compound	symmetry	system	theory	remark	result
Be(OH)2	P212121	electrons	HSE06 + spin-orbit coupling	-	absolute Seebeck coefficient S(T = 600 K) at doping level N = 1e+18 cm⁻³ -503 uV/K; absolute Seebeck coefficient S(T = 600 K) at doping level N = 1e+19 cm⁻³ -307 uV/K; absolute Seebeck coefficient S(T = 600 K) at doping level N = 1e+20 cm⁻³ -131 uV/K
rhombohedral Cr3Mg2S8Sc	R-3m, rhombohedral	-	r²SCAN	-	specific heat at constant volume at 298 K 0.606 J/(g K)
tetragonal AsCa2OSbSr2	I4mm, tetragonal	-	r2SCAN and r2SCAN+rVV10	-	static dielectric constant ε_0 17.3
PbFCl-type FNdS	-	absolute temperature 300 K	r²SCAN	-	cubic anharmonicity of the forces at classical thermal amplitudes as a percentage of the harmonic term 15; percentage contribution of four-phonon processes to the scattering of heat-carrying phonons 5; percentage of lattice thermal conductivity from wave-like tunnelling 3
trigonal KNaO4S	P-3m1, trigonal	CB electrons	r2SCAN + spin-orbit coupling	-	absolute Seebeck coefficient S(T = 600 K) at doping level N = 1e+18 cm⁻³ -503 uV/K; absolute Seebeck coefficient S(T = 600 K) at doping level N = 1e+19 cm⁻³ -308 uV/K; absolute Seebeck coefficient S(T = 600 K) at doping level N = 1e+20 cm⁻³ -131 uV/K
orthorhombic Cd2HgSeTe2	Cmc21, orthorhombic	absolute temperature 300 K	r2SCAN+rVV10	-	heat-carrier mean free path (median) 25 nm; median v_g of heat-carrying phonons 1.3 km s⁻¹; median phonon lifetime (heat-carrying modes) 18 ps
monoclinic Ag2HgS2Se2Sn	C2, monoclinic	CB electrons	r2SCAN + spin-orbit coupling	The undoped crystal's own electrons and holes change the coefficient by 10 μV/K or more up to 10¹⁸ per cm³ at 600 K and up to 10¹⁹ at 900 K, and the second set's often at heavier doping and lower temperature too. Those values hang on the gap, and on giving electrons and holes the same relaxation time. r2SCAN usually makes a gap too narrow. HSE06 gives these bands a gap of 0.74 eV	absolute Seebeck coefficient S(T = 300 K) at doping level N = 1e+18 cm⁻³ -174 uV/K; absolute Seebeck coefficient S(T = 300 K) at doping level N = 1e+19 cm⁻³ -62 uV/K; absolute Seebeck coefficient S(T = 300 K) at doping level N = 1e+20 cm⁻³ -24 uV/K
MnSn2	I4/mcm	-	r²SCAN	-	rms vibrational amplitude of manganese in the c direction at 298 K 0.089 Å; rms thermal displacement of Mn atoms normal to the c axis at 298 K 0.091 Å; rms vibrational amplitude of tin in the c direction at 298 K 0.108 Å; rms thermal displacement of Sn atoms normal to the c axis at 298 K 0.102 Å